* sapphire (aluminium oxide), (C_Al–V_O) defect complex, net spin 0 μB at charge +3 and 1 μB at charge +2, in a metastable form at charge +3: r²SCAN (remark: one charge is never the lowest (negative U); such energies were too low in their lab check) vertical emission energy for radiative electron capture at charge state +3 2.63 eV, vertical electron photoionization energy of the defect in charge state +2 6.94 eV, vertical photoluminescence energy for hole capture at charge +2 0.21 eV, optical ionization energy (vertical) for hole detrapping from charge +3 4.52 eV
* H/Ge(111) at a coverage of one H on every top-layer Ge atom, etch step (*Ge)3Ge(OH) + H2O(g) + NH3(g) → (*Ge)2Ge(OH)2 + *GeH + NH3(g) (H2O breaking the Ge-Ge back bond, with NH3 as the proton's relay), 1.25 nm² cell: HSE06-D3(BJ)//r2SCAN+rVV10 (remark: its k-points omit Γ, so the gap may be too wide) theoretical HOMO–LUMO gap of the thin slab before the step, including surface states 1.82 eV, slab HOMO energy vs. vacuum before the reaction step -4.94 eV, E_LUMO − E_vac of the slab before reaction -3.12 eV, theoretical thin-slab band gap including surface states at the transition state 1.77 eV, theoretical thin-slab band gap including surface states after the reaction step and removal of any gaseous product 1.88 eV, vacuum-referenced energy of the slab's highest occupied state after reaction and desorption of any volatile product -5.04 eV
* amorphous SiO2 with 4.1 F per nm², etch step (*O)2SiF2 + NF3(g) → (*O)SiF3 + *ONF2 (NF3 breaking the Si-O back bond), at the Si that starts bonded to F at 1.56, F at 1.58, O at 1.60 and O at 1.61 Å, whose 1.61 Å bond breaks, 1.45 nm² cell: r2SCAN+rVV10 (remark: one patch of a glass that a learned potential made; one site of one small amorphous model; the surface is metastable, as it has a lower form; charges from the smooth valence density) net Bader charge on the atoms originating from the gas at the transition state -0.35 e, total Bader charge of the gas-derived atoms in the adsorbed product state -0.70 e
* elementary step CH₃N* + * → CH₂N* + H* on NiAl(100) with Al termination: r2SCAN+rVV10//rev-vdW-DF2 (remark: the same calculation in rev-vdW-DF2 missed its lab check) ETS − EIS, with the adsorbed reactant as initial state 0.28 eV
* oxygen diffusion from below toward the Ti(0001) surface, 1.9 O atoms/nm², from its most stable site up to 2.15 Å deep to that on the surface: RPBE on rescaled rev-vdW-DF2 geometries (remark: the same calculation in rev-vdW-DF2 missed its lab check; magnetic, but relaxed without spin) zero-point-exclusive overall barrier height 0.77 eV
* bare Mo(110), band of the symmetric C-H stretch of CH3 bonded to N (one mode per cell) at the reacting site after the step NMe2* → MeN=CH2* + H* (earlier: NMe2 is adsorbed alone), 1.1 nm² cell: rev-vdW-DF2 (remark: such values missed their lab check in r2SCAN+rVV10; the product may have lower forms) harm. freq. 2894 cm^-1
* reaction SiCl₄* → SiCl₃* + Cl* on Si-terminated Mo₃Si(110) precovered with 4.4 Cl per nm², 1.35 nm² cell: RPBE//rev-vdW-DF2 (remark: any barrier to entering the layer is left out; DFT didn't follow the whole path) transition-state energy relative to the gas-phase reactant 1.09 eV
* reaction Ni(iPr-dad)2* → Ni(CH3CH(CH3)NCHCHNC(CH3)CH3)(iPr-dad)* + H* on Ni/Si-terminated NiSi(111) precovered with 3.9 CH3 per nm², 1.54 nm² cell, iPr-dad: 1,4-diisopropyl-1,4-diazabutadiene: harmonic transition-state theory on r2SCAN+rVV10//rev-vdW-DF2 (remark: the same calculation in rev-vdW-DF2 missed its lab check on clean surfaces' barriers; any barrier to entering the layer is left out; may be too fast, as any rise to the separated fragments isn't counted) log10 of the reactive sticking probability at 300 °C, assuming no blocking by the layer -0.4
* magnesia, (Li_Mg–N_O) defect complex, in its lowest form at each charge: HSE06 (remark: the supercell may bias an open shell's anisotropy; not checked against measurements) (dE_f/dε_∥)_min over orientations, (001) biaxial strain, tension positive, q = 0 -47 meV/%, upper bound over defect orientations of the formation energy change per unit tensile biaxial strain in the (001) plane, defect charge 0 -34 meV/%, rate of change of the formation energy with uniaxial-stress tensile strain along [110], q = 0, lowest value over orientations -57 meV/%, strain derivative of the defect formation energy for uniaxial stress along [110] (tensile strain positive), charge state 0, maximum over defect orientations 12 meV/%
* H-terminated Si(100)-(2×1) (one H per dimer atom), band of the symmetric N-C stretch of CH3 bonded to N (2 modes per cell) at the reacting site after the step Si-H* + HfCp(NMe2)3 → Si-Hf(C5H5)(NMe2)2* + HNMe2, 1.2 nm² cell: PBEsol (remark: the product may have lower forms) harmonic freq. (intensity-weighted avg.) 949 cm^-1
* first transition state in the aqueous cleavage of the Hf-N bond of Hf(NH2)3-NHHf(NH2)3 (a cluster model of a nitrogen-rich nitride of Hf) by F⁻, 3 further explicit waters, etchant at 1 mol/L, a path on which the metal first binds the new group; at this point: Hf-F forms: B3LYP-D4/C-PCM absolute value of the imaginary frequency 58 cm^-1, bond-forming Hf–F distance 3.401 angstrom, entering group–reaction centre–leaving group angle 63 degrees
* the fourth transition state in the aqueous cleavage of the Si-N bond of SiF3-N(SiH3)2 (a cluster model of silicon nitride) by F⁻, 1 further explicit water, etchant at 1 mol/L, associative path; at this point: Si-N breaks: B3LYP-D4/C-PCM length of the Si–N bond to the leaving group 2.542 angstrom, absolute value of the imaginary frequency 85 cm^-1
* amorphous In-Ga-Zn-O (In:Ga:Zn = 5:1:6), In atom (bonded to 5 O; 3.20 Å from the defect) at interstitial H (charge -1; as a hydroxyl; nearest metals Zn at 2.3 Å, Zn at 2.4 Å, Zn at 2.5 Å, In at 2.5 Å and Zn at 2.8 Å): LAK on r2SCAN geometries (remark: such values missed their lab check, which had only other elements; a learned potential made the glass; it may ionize in a larger cell; metals trap two of the electrons, and in HSE06 such forms are almost never as stable as charge +1) ¹¹⁵In quadrupole coupling C_Q (eQV_zz/h) 204 MHz
* amorphous Co65Mo35, melt-quenched, begun with parallel moments: LDA on PBEsol geometries (remark: a learned potential made the glass) average absolute atomic magnetic moment 0.15 μ_B, maximum local moment size 1.01 μ_B
* hydroxylated monoclinic HfO₂(1̄11) surface (2.3 terminal OH/nm², 2.3 bridging OH/nm²), Ta atom (in C8H24N4Ta; bonded to 4 N, and to 2 O of the surface) of the adsorbed product of the step O-H* + Ta(NMe2)5 → O-Ta(NMe2)4* + HNMe2, coverage 0.76 per nm²: r2SCAN ΔSCF on r2SCAN+rVV10 geometries (remark: not checked against measurements; the product may have lower forms; less sure for a transition metal in a compound) Ta 4f7/2 binding-energy shift from the gas-phase Ta(NMe2)5 reference (Ta bonded to 5 N) 0.80 eV, initial-state part of the Ta 4f7/2 shift (relative to Ta bonded to 5 N in gaseous Ta(NMe2)5) 1.65 eV, final-state (screening) part of the Ta 4f7/2 shift (relative to Ta bonded to 5 N in gaseous Ta(NMe2)5) -0.85 eV
* an extra La atom in amorphous HfO2, charge +3, Fermi level at mid-gap, mean over cells' lowest sites: PBEsol on r2SCAN geometries (remark: not checked against measurements; a learned potential made the glass) solution energy referenced to bulk La -4.24 eV, solution energy relative to an isolated La atom -8.98 eV
* wolfram (Im3̄m), random substitution of tungsten by tantalum, 6.0 per 100 lattice sites: r2SCAN on PBEsol geometries electronic density of states at the Fermi energy, N(EF) 0.38 states/(eV atom)
* amorphous In-Ga oxide (In:Ga = 1:5), Ga atom (bonded to 4 O; 3.60 Å from the defect) at an O vacancy holding one H (charge +1; as H on metal; the missing O was bonded to 1 In and 2 Ga; nearest metals Ga at 1.7 Å, In at 2.2 Å, Ga at 2.8 Å, Ga at 3.0 Å and Ga at 3.3 Å): r²SCAN (remark: not checked against measurements; a learned potential made the glass; includes a lasting rearrangement of the glass; without the cell's charged background, about 0.2 eV higher per unit of positive charge; with the core hole its sign may differ) initial-state gallium 1s core-electron binding energy minus its mean value in the film without defects 0.26 eV, Ga 1s binding energy shift without final-state effects, relative to the same atom in the absence of the defect 0.06 eV
* oxygen adatom on CH₃-precovered ruthenium (0001) (5.9 × 10¹⁴ CH₃ per cm²), 1.02 nm² cell: r2SCAN+rVV10//rev-vdW-DF2 (remark: the same calculation in rev-vdW-DF2 missed its lab check on clean surfaces) formation energy referenced to gas-phase H₂O and H₂ -0.36 eV, weakening of adsorption relative to the clean surface (positive if weaker) 0.36 eV
* tungsten mononitride (Pm3̄m), interstitial Sb (Sbᵢ) diffusion: r²SCAN Bader atomic charge of antimony in the transition-state configuration -0.09 e, μ(Sb) at the transition state 0 μ_B, V_rel (saddle point) 25.1 Å^3, d_min(Sb-W) at the TS 2.42 angstrom, d_min(Sb-N) at the TS 2.89 angstrom
* gaseous RuO2H, name: hydridodioxoruthenium: G0W0@ωB97X-D3(BJ)//ωB97X-D3(BJ) (remark: not checked against measurements) binding energy of occupied level 7 counted down from the HOMO, degenerate levels counted once 13.6 eV, binding energy of occupied level 8 counted down from the HOMO, degenerate levels counted once 14.4 eV, binding energy of occupied level 9 counted down from the HOMO, degenerate levels counted once 15.4 eV, binding energy of occupied level 10 counted down from the HOMO, degenerate levels counted once 15.7 eV, binding energy of occupied level 11 counted down from the HOMO, degenerate levels counted once 16.2 eV, binding energy of occupied level 12 counted down from the HOMO, degenerate levels counted once 28.7 eV
* amorphous In-Ga-Zn oxide (In:Ga:Zn = 2:3:1), O atom (bonded to 1 In and 2 Ga; 2.42 Å from the defect) at an O vacancy (charge 0; the missing O was bonded to 2 In and 1 Ga; nearest metals Ga at 1.5 Å, In at 1.7 Å, In at 2.5 Å, Ga at 2.8 Å and Zn at 3.1 Å): LAK on r2SCAN geometries (remark: such values missed their lab check; a learned potential made the glass) C_Q(¹⁷O) 5.34 MHz
* reaction Hf(CH3)Cp2* → Hf(CH3)(Cp)* + (Cp)* on Hf/N-terminated HfN(100): r2SCAN+rVV10//rev-vdW-DF2 (remark: the same calculation in rev-vdW-DF2 missed its lab check) ETS − EIS, with the adsorbed reactant as initial state 1.09 eV
* monoclinic ZrO2 (P21/c), As on O's site, on the O site with 3 Zr neighbours at a mean 2.09 Å, net spin 1 μB at charge +2 and 0 μB at charge +1: DD-r2SCAN (remark: it has rearranged away from the named sites; one charge is never the lowest (negative U); the host also self-traps holes; such values missed their lab check) vertical photoluminescence energy for hole capture at charge +1 2.03 eV, optical ionization energy (vertical) for hole detrapping from charge +2 4.05 eV